RPBE//rev-vdW-DF2 gives the reaction AlHF* → AlF* + H* on Ru(0001) (remark: this method puts whole depositions too far uphill) a reaction energy for separately adsorbed reactants and products of -0.05 eV. r2SCAN+rVV10//rev-vdW-DF2 gives the surface reaction CH3CCH_ads → CH2CCH_ads + H_ads on single-crystal Mo(321) (remark: not checked against measurements) a reaction energy for separately adsorbed reactants and products of -0.25 eV.